| Crystal | Case | Method | Remark | Result |
|---|---|---|---|---|
| pristine TiN(100) | surface Ti atom (bonded to H and 5 N; 0.1 Å below the adsorbate-free surface's top heavy atom; one of 3 alike) beside the adsorbed product of the step SiH3* → SiH2* + H* (earlier: SiH3(NiPr2) dissociates at its bond to NiPr2), coverage = 0.86/nm2 | PBEsol ΔSCF on r2SCAN+rVV10 geometries | its lab check passed, but had no case like this; its calibration, in a metal, may not carry over; the product may have lower forms | core-level Ti 2p3/2 binding energy (from the Fermi level, calibrated to one measured line) 454.79 eV |
| hydroxyl-covered anatase TiO2(001) with a terminal OH density of 4.7 × 10¹⁴ cm⁻² | surface Ti atom (bonded to 5 O, and to O of the adsorbate; 1.6 Å below the adsorbate-free surface's top heavy atom; Ti-O 1.85 to 2.04 Å, Ti-adsorbate O 2.01 Å) beside the adsorbed product of the step OH* + MeSO3H → O3SMe* + H2O, coverage = 0.78/nm2 | PBEsol ΔSCF on r2SCAN+rVV10 geometries | its lab check passed, but had no case like this; the real surface's full reconstruction is left out; its calibration, in a metal, may not carry over; the product may have lower forms; less sure for a transition metal in a compound | core-level Ti 2p3/2 binding energy (from the vacuum level of the adsorbate-free surface, calibrated to one measured line) 463.16 eV |